According to r2SCAN+U, the MnSc2O4 (110) surface (space group No. 227) (half a layer of O termination above half a layer of Sc, half a layer of O and MnScO2) has a surface formation energy of 1.8 J m-2.
At the r2SCAN with HSE06 band edges level, a N-on-O substitution (NO) in Ba4Ti3O10 (space group No. 42) (crystallographic site 8d, x/a = 0.24, y/b = 0, z/c = 0.27) shows a zero-phonon line (ZPL) for electron capture at q = 0 of 2.08 eV, a relaxation energy E_rel (electron capture, initial charge 0) of 1.10 eV, a ⟨ħω⟩ (e⁻ capture, initial q = 0) of 60 meV, a S (Huang–Rhys, lower bound) for e⁻ capture at q = 0 of 18.4, a classical barrier for nonradiative electron capture in the 0 charge state of 0.22 eV and a peak emission energy E_em for electron capture at charge 0 (if radiative) of 0.98 eV.
At the r2SCAN+rVV10 with HSE06 band edges level, Fe on Ca's site in anti-Ruddlesden-Popper Ca4Sb2O (space group I4/mmm) (site 4c at 0 0.5 0) shows a ZPL for capture of a valence-band hole (initial charge state -1) of 1.23 eV, an E_rel (h⁺ capture at q = -1) of 0.42 eV, an average phonon energy for hole capture in charge state -1 of 34 meV, a lower limit of the Huang-Rhys parameter for hole capture at q = -1 of 12.5, a classical hole capture barrier (q = -1) of 0.39 eV and a PL band maximum ħω_max for radiative capture of a VBM hole in charge state -1 of 0.81 eV.
According to r2SCAN with HSE06 band edges, a K-on-Ba substitution (KBa) in Na2Ba2UO2S4 (space group No. 2) (remark: further charges may be stable) has a zero-phonon line (ZPL) for electron capture at q = 0 of 1.84 eV, a relaxation energy E_rel (electron capture, initial charge 0) of 0.67 eV, a ⟨ħω⟩ (e⁻ capture, initial q = 0) of 29 meV, a S (Huang–Rhys, lower bound) for e⁻ capture at q = 0 of 23.4, a classical barrier for nonradiative electron capture in the 0 charge state of 0.50 eV and a peak emission energy E_em for electron capture at charge 0 (if radiative) of 1.17 eV.
According to r2SCAN with HSE06 band edges, a Se self-interstitial (Se_{i}) in ordered Mg0.25Zn0.75Se (space group No. 215) (Δμ at the growth limit of lowest defect ΔH_f) (remark: further charges may be stable) has a formation energy E_f of the defect with charge +2 for a Fermi level at the top of the valence band of 1.21 eV, a formation energy E_f of the defect with charge +1 for a Fermi level at the top of the valence band of 1.61 eV, a formation energy E_f of the defect with charge 0 for a Fermi level at the top of the valence band of 2.00 eV, a formation energy E_f of the defect with charge -1 for a Fermi level at the top of the valence band of 4.93 eV and a formation energy E_f of the defect with charge -2 for a Fermi level at the top of the valence band of 7.71 eV.
At the r2SCAN with HSE06 band edges level, Ge on Sb's site in marcasite-type RuSb2 (space group Pnnm) (remark: further charges may be stable) shows an E(+/−) - E_VBM of 0.16 eV and an E_CBM - E(+/−) of 0.33 eV.
According to r2SCAN+rVV10 with HSE06 band edges, F on O's site in Bi6WO12 (space group R-3) (site 18f at 0.04 0.17 0.88, in the growth that favours it most) (remark: further charges may be stable) has a formation energy E_f of the defect with charge +1 for a Fermi level at the top of the valence band of -1.66 eV.
According to DD-RSH-CAM, In vacancy in MgZrIrIn (space group F-43m) has an E(0/−) - E_VBM of 0.00 eV, an E_CBM - E(0/−) of 0.91 eV, an E(−/2−) - E_VBM of 0.03 eV, an E_CBM - E(−/2−) of 0.88 eV, an E(2−/3−) - E_VBM of 0.07 eV and an E_CBM - E(2−/3−) of 0.84 eV.
At the r2SCAN level, a dilute Ir impurity in orthorhombic platinum monosilicide (remark: it replaces Pt) shows an enthalpy of solution at saturation of -0.05 eV and a solute relaxation volume of -2.3 Å³ per solute atom.
At the r2SCAN level, the (11-1) surface of GdNbO4 (space group C2/c) (ending in O over Gd, from the bulk band edges) shows an E_vac − E_VBM of 5.8 eV.
According to r2SCAN, the (101) surface of Zr3N4 (space group Pnma) (ending in ZrN over N, from the bulk band edges) has an electron affinity (EA) of 3.3 eV.
At the r2SCAN+rVV10 with HSE06 band edges level, a C-on-As substitution (CAs) in Sr4As2O (space group No. 139) shows a number of unpaired electrons (q = +1) of 2, a number of unpaired electrons (q = 0) of 1 and a number of unpaired electrons (q = -1) of 0.00.
According to r2SCAN+U, a random alloy of V0.875Sn0.125O2 (space group Pmma) (remark: The cell didn't keep the structure that is given, since the atoms of one kind of site moved 0.20 Å together, so its values are those of a distorted form) has a heat of mixing of 14.2 meV per atom, a regular solution parameter Ω of 0.388 eV per shared site, a net spin magnetic moment per atom of 0.29 μB/atom, a crystallographic density D_x of 4.98 g/cm3 and a unit-cell volume increase over the Vegard value of 0.4 %.
According to r2SCAN+rVV10 with HSE06 band edges, a N-on-Se substitution (NSe) in ordered Sr0.5Ca0.5Se (space group No. 129) (2c position, (x, y, z) = (0.25, 0.25, 0.87)) (remark: further charges may be stable) has an E(2+/0) - E_VBM of 0.27 eV, an E_CBM - E(2+/0) of 2.73 eV, an E(0/−) - E_VBM of 1.26 eV and an E_CBM - E(0/−) of 1.73 eV.
At the r2SCAN+rVV10 with HSE06 band edges level, a H vacancy defect (VH) in C10H6N2O4 (space group No. 2) (2i position, fractional coordinates 0.07, 0.11, 0.45) shows a number of unpaired electrons (q = +1) of 0.00, a number of unpaired electrons (q = 0) of 1 and a number of unpaired electrons (q = -1) of 0.00.
At the r2SCAN level, the ordered Sr0.5Ca1.5Sn (010) surface (space group No. 26) (Sr termination above Sn) shows an unoccupied surface-state depth (E_c − E_ss) of 0.17 eV and a half the trace of the surface stress tensor (tensile positive) of -0.2 N/m.